Simulation summary

[r²SCAN+SOC] monoclinic holmium oxysulfate (Ho2O2(SO4)) [C2/c], positive charge carriers (holes): thermopower at 900 K for a doping level of 1e+18 cm⁻³ = 850 μV/K, thermopower at 900 K for a doping level of 1e+19 cm⁻³ = 652 μV/K, thermopower at 900 K for a doping level of 1e+20 cm⁻³ = 453 μV/K, thermopower at 900 K for a doping level of 1e+21 cm⁻³ = 253 μV/K
[HSE06+SOC] rock-salt scandium antimonide, electron transport: thermopower at 900 K for a doping level of 1e+18 cm⁻³ = -15 μV/K, thermopower at 900 K for a doping level of 1e+19 cm⁻³ = -16 μV/K, thermopower at 900 K for a doping level of 1e+20 cm⁻³ = -16 μV/K, thermopower at 900 K for a doping level of 1e+21 cm⁻³ = -21 μV/K
[r²SCAN+SOC] Mg2TeSe [Cm], electrons: thermopower at 900 K for a doping level of 1e+18 cm⁻³ = -475 μV/K, thermopower at 900 K for a doping level of 1e+19 cm⁻³ = -286 μV/K, thermopower at 900 K for a doping level of 1e+20 cm⁻³ = -155 μV/K
[r²SCAN+SOC] monoclinic NaNbO2F2 [P2_1/c], electron transport: thermopower at 900 K for a doping level of 1e+18 cm⁻³ = -809 μV/K, thermopower at 900 K for a doping level of 1e+19 cm⁻³ = -611 μV/K, thermopower at 900 K for a doping level of 1e+20 cm⁻³ = -412 μV/K, thermopower at 900 K for a doping level of 1e+21 cm⁻³ = -212 μV/K
[r²SCAN+SOC] (NH4)2SrFe(CN)6·2H2O [C2/c], holes (remark: The holes are so heavy that they may hop rather than move in bands, which the calculation assumes): thermopower at 900 K for a doping level of 1e+18 cm⁻³ = 825 μV/K, thermopower at 900 K for a doping level of 1e+19 cm⁻³ = 626 μV/K, thermopower at 900 K for a doping level of 1e+20 cm⁻³ = 428 μV/K, thermopower at 900 K for a doping level of 1e+21 cm⁻³ = 228 μV/K
[HSE06+SOC] tetragonal RbAgF3 [I4/mcm], electron transport: thermopower at 900 K for a doping level of 1e+18 cm⁻³ = -5 μV/K, thermopower at 900 K for a doping level of 1e+19 cm⁻³ = -5 μV/K, thermopower at 900 K for a doping level of 1e+20 cm⁻³ = -6 μV/K, thermopower at 900 K for a doping level of 1e+21 cm⁻³ = -4 μV/K
[r²SCAN+SOC] orthorhombic BaLaAlO4 [P2_12_12_1], positive charge carriers (holes): thermopower at 900 K for a doping level of 1e+18 cm⁻³ = 843 μV/K, thermopower at 900 K for a doping level of 1e+19 cm⁻³ = 645 μV/K, thermopower at 900 K for a doping level of 1e+20 cm⁻³ = 447 μV/K, thermopower at 900 K for a doping level of 1e+21 cm⁻³ = 249 μV/K
[r²SCAN+SOC] trigonal potassium hexafluoropalladate(IV) (K2PdF6) [P-3m1], positive charge carriers (holes) (remark: The holes are so heavy that they may hop rather than move in bands, which the calculation assumes): thermopower at 900 K for a doping level of 1e+18 cm⁻³ = 865 μV/K, thermopower at 900 K for a doping level of 1e+19 cm⁻³ = 666 μV/K, thermopower at 900 K for a doping level of 1e+20 cm⁻³ = 468 μV/K, thermopower at 900 K for a doping level of 1e+21 cm⁻³ = 268 μV/K
[r²SCAN+SOC] hexagonal CaZnOSe [P6_3mc], positive charge carriers (holes): thermopower at 900 K for a doping level of 1e+18 cm⁻³ = 648 μV/K, thermopower at 900 K for a doping level of 1e+19 cm⁻³ = 452 μV/K, thermopower at 900 K for a doping level of 1e+20 cm⁻³ = 265 μV/K, thermopower at 900 K for a doping level of 1e+21 cm⁻³ = 120 μV/K
[HSE06+SOC] orthorhombic BaSi2 [Pnma], holes: thermopower at 900 K for a doping level of 1e+18 cm⁻³ = 651 μV/K, thermopower at 900 K for a doping level of 1e+19 cm⁻³ = 465 μV/K, thermopower at 900 K for a doping level of 1e+20 cm⁻³ = 273 μV/K, thermopower at 900 K for a doping level of 1e+21 cm⁻³ = 106 μV/K
[r²SCAN+SOC] Li2Pd [P6/mmm], electrons (remark: The undoped crystal's own electrons and holes change the coefficient by 10 μV/K or more up to 10²¹ per cm³ at 300 K, up to 10²¹ at 600 K and up to 10²¹ at 900 K, and the second set's often at heavier doping and lower temperature too. Those values hang on the overlap, and on giving electrons and holes the same relaxation time. HSE06 gives these bands no gap): thermopower at 900 K for a doping level of 1e+18 cm⁻³ = -10 μV/K, thermopower at 900 K for a doping level of 1e+19 cm⁻³ = -10 μV/K, thermopower at 900 K for a doping level of 1e+20 cm⁻³ = -10 μV/K, thermopower at 900 K for a doping level of 1e+21 cm⁻³ = -10 μV/K
[r²SCAN+SOC] type-II clathrate germanium, positive charge carriers (holes) (remark: The undoped crystal's own electrons and holes change the coefficient by 10 μV/K or more up to 10¹⁸ per cm³ at 900 K, and the second set's often at heavier doping and lower temperature too. Those values hang on the gap, and on giving electrons and holes the same relaxation time. r2SCAN usually makes a gap too narrow. In the DFT code and without spin-orbit coupling, HSE06 gives these bands a gap of 1.43 eV): thermopower at 900 K for a doping level of 1e+18 cm⁻³ = 424 μV/K, thermopower at 900 K for a doping level of 1e+19 cm⁻³ = 540 μV/K, thermopower at 900 K for a doping level of 1e+20 cm⁻³ = 348 μV/K, thermopower at 900 K for a doping level of 1e+21 cm⁻³ = 167 μV/K
[r²SCAN+SOC] hexagonal tungsten ditelluride (WTe2) [P-6m2], positive charge carriers (holes) (remark: The undoped crystal's own electrons and holes change the coefficient by 10 μV/K or more up to 10¹⁹ per cm³ at 900 K, and the second set's often at heavier doping and lower temperature too. Those values hang on the gap, and on giving electrons and holes the same relaxation time. r2SCAN usually makes a gap too narrow. HSE06 gives these bands a gap of 0.97 eV): thermopower at 900 K for a doping level of 1e+18 cm⁻³ = 69 μV/K, thermopower at 900 K for a doping level of 1e+19 cm⁻³ = 395 μV/K, thermopower at 900 K for a doping level of 1e+20 cm⁻³ = 238 μV/K, thermopower at 900 K for a doping level of 1e+21 cm⁻³ = 95 μV/K
[r²SCAN+SOC] orthorhombic HgP2 [Pna2_1], positive charge carriers (holes): thermopower at 900 K for a doping level of 1e+18 cm⁻³ = 729 μV/K, thermopower at 900 K for a doping level of 1e+19 cm⁻³ = 533 μV/K, thermopower at 900 K for a doping level of 1e+20 cm⁻³ = 339 μV/K, thermopower at 900 K for a doping level of 1e+21 cm⁻³ = 168 μV/K
[r²SCAN+SOC] monoclinic Cd2UO5 [C2/c], positive charge carriers (holes): thermopower at 900 K for a doping level of 1e+18 cm⁻³ = 781 μV/K, thermopower at 900 K for a doping level of 1e+19 cm⁻³ = 583 μV/K, thermopower at 900 K for a doping level of 1e+20 cm⁻³ = 384 μV/K, thermopower at 900 K for a doping level of 1e+21 cm⁻³ = 187 μV/K
[r²SCAN+SOC] monoclinic ordered HfSe1.5S1.5 [Pm], electron transport (remark: The undoped crystal's own electrons and holes change the coefficient by 10 μV/K or more up to 10¹⁹ per cm³ at 900 K, and the second set's often at heavier doping and lower temperature too. Those values hang on the gap, and on giving electrons and holes the same relaxation time. r2SCAN usually makes a gap too narrow. HSE06 gives these bands a gap of 1.21 eV): thermopower at 900 K for a doping level of 1e+18 cm⁻³ = -260 μV/K, thermopower at 900 K for a doping level of 1e+19 cm⁻³ = -488 μV/K, thermopower at 900 K for a doping level of 1e+20 cm⁻³ = -319 μV/K, thermopower at 900 K for a doping level of 1e+21 cm⁻³ = -127 μV/K
[r²SCAN+SOC] orthorhombic LiSrAs [Pnma], positive charge carriers (holes): thermopower at 900 K for a doping level of 1e+18 cm⁻³ = 610 μV/K, thermopower at 900 K for a doping level of 1e+19 cm⁻³ = 413 μV/K, thermopower at 900 K for a doping level of 1e+20 cm⁻³ = 230 μV/K, thermopower at 900 K for a doping level of 1e+21 cm⁻³ = 98 μV/K
[HSE06+SOC] cubic Ca2TiSiO6 [Fm-3m], positive charge carriers (holes): thermopower at 900 K for a doping level of 1e+18 cm⁻³ = 830 μV/K, thermopower at 900 K for a doping level of 1e+19 cm⁻³ = 632 μV/K, thermopower at 900 K for a doping level of 1e+20 cm⁻³ = 434 μV/K, thermopower at 900 K for a doping level of 1e+21 cm⁻³ = 239 μV/K
[r²SCAN+SOC] monoclinic La4N2Se2S [C2/m], electron transport (remark: The undoped crystal's own electrons and holes change the coefficient by 10 μV/K or more up to 10¹⁸ per cm³ at 900 K, and the second set's often at heavier doping and lower temperature too. Those values hang on the gap, and on giving electrons and holes the same relaxation time. r2SCAN usually makes a gap too narrow. HSE06 gives these bands a gap of 1.62 eV): thermopower at 900 K for a doping level of 1e+18 cm⁻³ = -652 μV/K, thermopower at 900 K for a doping level of 1e+19 cm⁻³ = -477 μV/K, thermopower at 900 K for a doping level of 1e+20 cm⁻³ = -280 μV/K, thermopower at 900 K for a doping level of 1e+21 cm⁻³ = -92 μV/K
[HSE06+SOC] tetragonal bismuth copper oxyselenide (BiCuOSe) [P4/nmm], positive charge carriers (holes): thermopower at 900 K for a doping level of 1e+18 cm⁻³ = -138 μV/K, thermopower at 900 K for a doping level of 1e+19 cm⁻³ = 466 μV/K, thermopower at 900 K for a doping level of 1e+20 cm⁻³ = 384 μV/K, thermopower at 900 K for a doping level of 1e+21 cm⁻³ = 190 μV/K
[r²SCAN+SOC] monoclinic LiB2N2H11 [P2_1/c], positive charge carriers (holes): thermopower at 900 K for a doping level of 1e+18 cm⁻³ = 833 μV/K, thermopower at 900 K for a doping level of 1e+19 cm⁻³ = 634 μV/K, thermopower at 900 K for a doping level of 1e+20 cm⁻³ = 436 μV/K, thermopower at 900 K for a doping level of 1e+21 cm⁻³ = 235 μV/K
[r²SCAN+SOC] Ca2MgBiSb [Cmc21], electrons (remark: The undoped crystal's own electrons and holes change the coefficient by 10 μV/K or more up to 10¹⁹ per cm³ at 600 K and up to 10¹⁹ at 900 K, and the second set's often at heavier doping and lower temperature too. Those values hang on the gap, and on giving electrons and holes the same relaxation time. r2SCAN usually makes a gap too narrow. HSE06 gives these bands a gap of 0.35 eV): thermopower at 900 K for a doping level of 1e+18 cm⁻³ = -38 μV/K, thermopower at 900 K for a doping level of 1e+19 cm⁻³ = -183 μV/K, thermopower at 900 K for a doping level of 1e+20 cm⁻³ = -158 μV/K
[r²SCAN+SOC] Ba5Ta4O15 [P-3m1], holes: thermopower at 900 K for a doping level of 1e+18 cm⁻³ = 825 μV/K, thermopower at 900 K for a doping level of 1e+19 cm⁻³ = 627 μV/K, thermopower at 900 K for a doping level of 1e+20 cm⁻³ = 429 μV/K, thermopower at 900 K for a doping level of 1e+21 cm⁻³ = 236 μV/K
[r²SCAN+SOC] monoclinic Cs2H6TeO6Cl2 [P2_1/c], electron transport: thermopower at 900 K for a doping level of 1e+18 cm⁻³ = -617 μV/K, thermopower at 900 K for a doping level of 1e+19 cm⁻³ = -419 μV/K, thermopower at 900 K for a doping level of 1e+20 cm⁻³ = -226 μV/K, thermopower at 900 K for a doping level of 1e+21 cm⁻³ = -54 μV/K